Computed values

Calculations on Fe on Mo's site beside a vacancy of Se in free-standing monolayer 2H-MoSe2 with r²SCAN+rVV10 (remark: such values missed their lab check) yield a double acceptor level (1−/2−) above Ev of 2.03 eV, a double acceptor level (1−/2−) below Ec of -0.46 eV and an ε(-1/-2) − E_vac of -3.55 eV.
With DD-r²SCAN, we obtain for a pair made of an In-for-Hf substitution and a Lu-for-Hf substitution in baddeleyite-type hafnia (net magnetization 1 μB (q = -1), 0 μB (q = -2), metastable geometry for q = -1) (remark: one charge is never the lowest (negative U); the pair isn't bound at some charges) a double acceptor level (1−/2−) above Ev of 1.17 eV and a double acceptor level (1−/2−) below Ec of 5.41 eV.
With DFT (r2SCAN), we obtain for Hg on Al's site in alpha-Al2O3 (R-3c) (net spin 1 μB at charge -2 and 0 μB at charge -3) (remark: this method missed its lab check) a triple acceptor level (2−/3−) above Ev of 6.57 eV and a triple acceptor level (2−/3−) below Ec of 0.58 eV.
Calculations on a pair made of a Ga-for-Si substitution and an O-for-C substitution in 4H-silicon carbide (P6₃mc, hexagonal) (ground-state configuration in each charge state) with hybrid DFT (HSE06) (remark: not checked against measurements) yield an acceptor level (0/1−) above Ev of 2.93 eV, a pressure derivative of the (0/-1) level position above the valence-band maximum of 11 meV/GPa and a pressure coefficient of the (0/-1) transition level relative to the conduction band, as depth below the CBM of -9 meV/GPa.
With DD-RSH-CAM + a hydrogenic model with r²SCAN's band mass, we obtain for a Cu interstitial defect in zincblende cadmium telluride (F-43m, cubic) (remark: a lower state may be missing; spin-orbit coupling matters here, and is left out; less sure for a partly filled d or f shell; this method missed its lab check) a donor level (1+/0) above Ev of 1.95 eV and a donor level (1+/0) below Ec of 0.01 eV.
With DFT (r2SCAN), we obtain for an added iridium atom in amorphous SiO₂ with OH/Si = 1/6 (mean over the most stable site of each cell) (remark: not checked against measurements; the glass is a bond-switching model; inside a band) a triple donor level (3+/2+) above Ev of -0.47 eV.
Calculations on Au on Zr's site in monoclinic ZrO2 (P21/c) (net spin 1 μB at charge +2 and 0 μB at charge +1, in a metastable form at charge +1) with hybrid DFT (HSE06) (remark: the host itself traps this carrier about as well) yield a double donor level (2+/1+) above Ev of 0.37 eV and a double donor level (2+/1+) below Ec of 4.92 eV.
With hybrid DFT (HSE06), we obtain for an adatom of Y on free-standing monolayer InSe (remark: the same atoms are lower as another defect; a charge is only barely stable; such values missed their lab check) an acceptor level (0/1−) above Ev of 2.12 eV, an acceptor level (0/1−) below Ec of 0.15 eV and an ε(0/-1) − E_vac of -4.31 eV.